Experimentally, Fe (Fm-3m) has an ordered moment of 0.7 μB (fcc, for Fe, metastable fcc phase). LDA predicts that fcc Fe (space group Fm-3m) has a density of electronic states g(E) within roughly 0.4 eV on either side of the Fermi level of 1.825 states/eV per atom, a spin polarization around the Fermi energy of -13.22 % and a max. atomic spin moment ms of 2.412 Bohr magnetons.